Computed values

| compound | system | functional | remark | result |
|---|---|---|---|---|
| amorphous Al2O3 with 7.2 OH per 100 Å² of surface | reaction O-H* + MoO2Cl2 → O-MoO2Cl* + HCl at a full inhibitor layer of hexanethiol (bound by HexSH + OH* → C6H13S* + H2O; 4.5 per nm²), A = 1.11 nm², P = 10 Pa | transition-state theory on optB88-vdW//r2SCAN+rVV10 | not checked against measurements; one patch of a glass that a learned potential made; the slab has a lower form; with estimated vibrations | log10 of the net rate per site in s⁻¹, ignoring competing reactions (250 °C) -10.2; log10 of the net rate per site in s⁻¹, ignoring competing reactions (400 °C) -8.0; log10 of the net rate per site in s⁻¹, ignoring competing reactions (550 °C) -6.6 |
| amorphous HfO2 with 6.7 OH per 100 Å² of surface | reaction MoCl5 → MoCl4* + Cl* at a full inhibitor layer of aniline (bound by aniline + OH* → C6H6N* + H2O; 4.2 per nm²), A = 1.19 nm², P = 10 Pa | transition-state theory on HSE06-D3(BJ)//r2SCAN+rVV10 | not checked against measurements; a surface atom is drawn up, over an unknown barrier; an unconfirmed saddle; one patch of a glass that a learned potential made; the adsorbed precursor is ionized, so this holds only at about one per cell; the product can fall back, so it assumes a further step that takes 1 s; with estimated vibrations | log10 of the net rate per site in s⁻¹, ignoring competing reactions (250 °C) -11.2; log10 of the net rate per site in s⁻¹, ignoring competing reactions (400 °C) -11.8; log10 of the net rate per site in s⁻¹, ignoring competing reactions (550 °C) -12.2 |
| methylated amorphous SiO2 as a model for SiOCH, with 2.8 Si–CH3 nm⁻² and 1.4 OH nm⁻² | reaction C3H9Si* + H2 → C3H10Si + H* at a full inhibitor layer of hexamethyldisilazane (bound by SiMe3(NHSiMe3) + H* → SiC3H9* + SiC3H11N; 0.7 per nm²), A = 1.45 nm², P = 10 Pa | transition-state theory on r2SCAN+rVV10 | this method missed its lab check on layers' densities and losses; one patch of a glass that a learned potential made; the slab may have a lower form | log10 of the net rate per site in s⁻¹, ignoring competing reactions (150 °C) -28.2; log10 of the net rate per site in s⁻¹, ignoring competing reactions (250 °C) -22.3; log10 of the net rate per site in s⁻¹, ignoring competing reactions (350 °C) -18.3; log10 of the net rate per site in s⁻¹, ignoring competing reactions (450 °C) -15.4 |
| clean TiN(100) | reaction [C2H6N]* + Ru(C6H6)(chd) → [C2H6N]Ru(C6H6)* + chd (Ru(C6H6)(chd) = (benzene)(1,3-cyclohexadiene)ruthenium) at a full inhibitor layer of bis(dimethylamino)dimethylsilane (bound by SiMe2(NMe2)2 → SiC4H12N* + C2H6N*; 1.1 per nm²), A = 1.78 nm², P = 10 Pa | transition-state theory on optB88-vdW//r2SCAN+rVV10 | not checked against measurements; a spectator ligand has slipped on or left its metal; from a constrained structure, not a true saddle; its electronic state is in doubt; the true top may be higher; with estimated vibrations | log10 of the net rate per site in s⁻¹, ignoring competing reactions (150 °C) -21.9; log10 of the net rate per site in s⁻¹, ignoring competing reactions (250 °C) -17.9; log10 of the net rate per site in s⁻¹, ignoring competing reactions (350 °C) -15.2 |
| NH2/NH-terminated amorphous Si3N4 (4.3 NH2/nm², 4.3 NH/nm²) | reaction [C5H7O2]* + Hf(NO3)4 → NO3* + [C5H7O2]Hf(NO3)3 at a full inhibitor layer of acetylacetone (enol) (bound by Hacac + NH2* → C5H7O2* + NH3; 3.4 per nm²), A = 1.16 nm², P = 10 Pa | transition-state theory on ωB97M-V//r2SCAN+rVV10 | not checked against measurements; a higher saddle may lie on the way; from a constrained structure, not a true saddle; its edge-sharing tetrahedra may be unusually reactive; one patch of a glass that a learned potential made; the slab has a lower form; with estimated vibrations | log10 of the net rate per site in s⁻¹, ignoring competing reactions (150 °C) -38.9; log10 of the net rate per site in s⁻¹, ignoring competing reactions (250 °C) -30.7; log10 of the net rate per site in s⁻¹, ignoring competing reactions (350 °C) -26.3 |
| wurtzite-type CoO(0001) surface with a bridging OH coverage of 5.7 nm⁻² (model of the native oxide of Co) | reaction Ru(dmbd)(CO)3 → Ru(dmbd)(CO)2* + CO (Ru(dmbd)(CO)3 = tricarbonyl(2,3-dimethylbutadiene)ruthenium), A = 1.40 nm², P = 10 Pa | transition-state theory on rev-vdW-DF2//r2SCAN+rVV10 | this method missed its lab check on sticking probabilities; a lower path may exist; this method nearly closes the oxide's gap | log10 of the net rate per site in s⁻¹, ignoring competing reactions (150 °C) -9.2; log10 of the net rate per site in s⁻¹, ignoring competing reactions (250 °C) -7.9; log10 of the net rate per site in s⁻¹, ignoring competing reactions (350 °C) -6.9; log10 of the net rate per site in s⁻¹, ignoring competing reactions (450 °C) -6.2 |
| bare Cu(111) surface | reaction AlMe3 → C3H8Al* + H* (by C-H scission; AlMe3 = trimethylaluminium), A = 0.88 nm², P = 10 Pa | transition-state theory on r2SCAN+rVV10 | this method missed its lab check on sticking probabilities; assumes that the H is carried off | log10 of the net rate per site in s⁻¹, ignoring competing reactions (150 °C) 1.7; log10 of the net rate per site in s⁻¹, ignoring competing reactions (250 °C) 1.4; log10 of the net rate per site in s⁻¹, ignoring competing reactions (350 °C) 1.2; log10 of the net rate per site in s⁻¹, ignoring competing reactions (450 °C) 1.0 |
| bare Mo(110) | reaction [C4H7O]* + Ru(tmm)(CO)3 → [C4H7O]Ru(tmm)(CO)2* + CO (Ru(tmm)(CO)3 = tricarbonyl(trimethylenemethane)ruthenium) at a full inhibitor layer of butanal (bound by butanal → C4H7O* + ½ H2; 5.9 per nm²), 1.54 nm² cell, gas at 10 Pa | transition-state theory on rev-vdW-DF2//r2SCAN+rVV10 | not checked against measurements; a structure isn't fully relaxed; from a constrained structure, not a true saddle; the final products' energy is unknown; with estimated vibrations | log10 of the net rate per site in s⁻¹, ignoring competing reactions (150 °C) -58.2; log10 of the net rate per site in s⁻¹, ignoring competing reactions (250 °C) -47.6; log10 of the net rate per site in s⁻¹, ignoring competing reactions (350 °C) -40.5 |
| bare cubic TaN(100), distorted | reaction MoO2Cl2 → MoOCl2* + O*, A = 1.54 nm², P = 10 Pa | transition-state theory on r2SCAN+rVV10 | this method missed its lab check on sticking probabilities; a higher saddle may lie on the way; a structure isn't fully relaxed; its electronic state is in doubt; other bonds change too; the ideal slab's distortion is peculiar to this cell; the product can fall back, so it assumes a further step that takes 1 s; the product is barely a minimum; the saddle may be that of another motion; with estimated vibrations | log10 of the net rate per site in s⁻¹, ignoring competing reactions (150 °C) -15.4; log10 of the net rate per site in s⁻¹, ignoring competing reactions (250 °C) -12.4; log10 of the net rate per site in s⁻¹, ignoring competing reactions (350 °C) -10.3; log10 of the net rate per site in s⁻¹, ignoring competing reactions (450 °C) -8.8 |
| bare Ru(0001) surface | reaction SiH3(NiPr2) → SiH2(NiPr2)* + H* (SiH3(NiPr2) = (diisopropylamino)silane) at a full inhibitor layer of (dimethylamino)trimethylsilane (bound by SiMe3(NMe2) → SiC5H14N* + ½ H2; 1.9 per nm²), less one molecule per cell,, A = 1.57 nm², P = 10 Pa | transition-state theory on rev-vdW-DF2//r2SCAN+rVV10 | not checked against measurements; an upper limit; with estimated vibrations | log10 of the net rate per site in s⁻¹, ignoring competing reactions (150 °C) 4.3; log10 of the net rate per site in s⁻¹, ignoring competing reactions (250 °C) 4.3; log10 of the net rate per site in s⁻¹, ignoring competing reactions (350 °C) 4.3 |
| bare W(110) surface | reaction MoCp2H2 → C10H11Mo* + H* (by C-H scission; MoCp2H2 = bis(cyclopentadienyl)dihydridomolybdenum) at a full inhibitor layer of bis(dimethylamino)dimethylsilane (bound by SiMe2(NMe2)2 → SiC4H12N* + C2H6N*; 1.3 per nm²), A = 1.48 nm², P = 10 Pa | transition-state theory on rev-vdW-DF2//r2SCAN+rVV10 | not checked against measurements; an unconfirmed saddle; assumes that the H is carried off; other bonds change too; the inhibitors move aside, over an unknown barrier; the top may be a constrained point on the way into the layer; with estimated vibrations | log10 of the net rate per site in s⁻¹, ignoring competing reactions (150 °C) -6.3; log10 of the net rate per site in s⁻¹, ignoring competing reactions (250 °C) -5.3; log10 of the net rate per site in s⁻¹, ignoring competing reactions (350 °C) -4.6 |
| amorphous TiO2 with 4.1 OH per 100 Å² of surface | reaction pyridine → C5H5N(H)* (in which the surface's O-H bond parts, with what it took from the surface in brackets), A = 1.46 nm², P = 10 Pa | transition-state theory on HSE06-D3(BJ)//r2SCAN+rVV10 | r2SCAN+rVV10 missed its lab check on sticking probabilities; no saddle was found; one patch of a glass that a learned potential made; the product can fall back, so it assumes a further step that takes 1 s | log10 of the net rate per site in s⁻¹, ignoring competing reactions (150 °C) 4.3; log10 of the net rate per site in s⁻¹, ignoring competing reactions (250 °C) 1.5; log10 of the net rate per site in s⁻¹, ignoring competing reactions (350 °C) -0.8; log10 of the net rate per site in s⁻¹, ignoring competing reactions (450 °C) -2.4 |
| AlN(0001) with 3/4 ML NH2 and 1/4 ML NH3 on the top-layer Al atoms | reaction NH2* + AcOH → OAc* + NH3 (AcOH = acetic acid), A = 1.00 nm², P = 10 Pa | transition-state theory on optB88-vdW//r2SCAN+rVV10 | r2SCAN+rVV10 missed its lab check on sticking probabilities; a lower path may exist; the polar slab has an unscreened field; with estimated vibrations | log10 of the net rate per site in s⁻¹, ignoring competing reactions (150 °C) -27.8; log10 of the net rate per site in s⁻¹, ignoring competing reactions (250 °C) -22.5; log10 of the net rate per site in s⁻¹, ignoring competing reactions (350 °C) -18.9; log10 of the net rate per site in s⁻¹, ignoring competing reactions (450 °C) -16.3 |